{"compound": "amorphous HfO2 with 6.7 OH per nm²", "system": "reaction [C5H9O2]* + HfCl4 → Cl* + [C5H9O2]HfCl3* at a full inhibitor layer of pivalic acid (bound by tBuCOOH + OH* → C5H9O2* + H2O; 3.3 per nm²), less one molecule per cell,, 1.19 nm² cell", "method": "ωB97M-V//r2SCAN+rVV10", "remark": "not checked against measurements; in the adsorbed product the ligand only bridges to the surface; one patch of a glass that a learned potential made", "reaction energy (from the separated reactants to the adsorbed products) [eV]": -2.61}